Calculated properties

crystal  space group  case  functional  result
ErAu2In  Fm-3m  -  DFT (r2SCAN)  rms displacement along one axis at 298 K (Er) 0.104 Å; rms displacement along one axis at 298 K (Au) 0.132 Å; rms displacement along one axis at 298 K (In) 0.103 Å
trigonal SrAlRuO₆  P312, trigonal  600 K  DFT (r2SCAN)  frequency below which heat is carried (50%) 57 cm-1; frequency below which heat is carried (90%) 258 cm-1
monoclinic InB₅O₈(OH)₂  C2, monoclinic  -  DFT (r2SCAN)  rms displacement along one axis at 0 K (In) 0.032 Å; rms displacement along one axis at 0 K (H) 0.120 Å; rms displacement along one axis at 0 K (B) 0.049 Å; rms displacement along one axis at 0 K (O) 0.050 Å
Be4Si2O7(OH)2  Cmc21  -  DFT (r2SCAN)  highest phonon frequency 3734 cm-1; highest longitudinal phonon frequency at gamma 3734 cm-1; mean phonon frequency 717 cm-1; Debye temperature of the mean phonon frequency 1376 K; widest phonon gap 2460 cm-1; zero point energy 133.4 meV/atom